Simulation summary

compound & case & method & remark & V_5 − V_4 (mean electrostatic potential at each layer's atoms, layers numbered from the bottom) [mV] & sheet density of electrons donated by layer 4 to layer 5 above [×10¹² cm⁻²] & V_6 − V_5 (mean electrostatic potential at each layer's atoms, layers numbered from the bottom) [mV] & sheet density of electrons donated by layer 5 to layer 6 above [×10¹² cm⁻²] \\
\hline
MoS2 multilayer of 6 layers in the AbA BcB CaC BcB CaC BcB stacking order & stacking notation starts at the bottom, capitals mark anions & r2SCAN+rVV10 & not checked against measurements & -54.4 & 1.80 & 45.1 & -1.67 \\
WS2 (6 layers) in stacking configuration AbA→BcB→CaC→AbA→CaC→AbA & stacking notation starts at the bottom, capitals mark anions & r2SCAN+rVV10 & not checked against measurements & 54.0 & -1.73 & -60.4 & 1.73 \\
6-layer WSe2 in AbA BcB AbA CaC AbA BcB stacking & stacking notation starts at the bottom, capitals mark anions & r2SCAN+rVV10 & not checked against measurements & -48.6 & 1.49 & -55.0 & 1.50 \\